DFT results

Compound & System & Functional & Remark & Result \\
\hline
bare CoSi$_{2}$(111) slab whose topmost trilayer is Si–Co–Si & surface Co atom (bonded to 7 Si, and to O of the adsorbate; 0.5 Å below the adsorbate-free surface's top heavy atom; one of 2 alike) beside intact adsorbed O3, adsorbed at a surface density of 0.91 × 10¹⁴ per cm² & r2SCAN on r2SCAN+rVV10 geometries & at best metastable, as a reacted form is lower & ground-state QTAIM charge of Co -0.65 e; net Bader charge of the core-ionized cobalt atom, core-hole charge included -0.44 e \\
pristine Co(0001) & surface Co atom (bonded to 9 Co, and to N of the adsorbate; 0.2 Å above the adsorbate-free surface's top heavy atom) beside the adsorbed product of the step aniline → NHPh* + H* (aniline dissociates at a bond to H), adsorbed at a surface density of 1.19 × 10¹⁴ per cm² & r2SCAN on r2SCAN+rVV10 geometries & the product may have lower forms & ground-state QTAIM charge of Co 0.19 e; net Bader charge of the core-ionized cobalt atom, core-hole charge included 0.06 e; Co atomic spin moment (ground state) 1.89 μ_B; spin moment on the cobalt atom in the core-hole final state 0.55 μ_B \\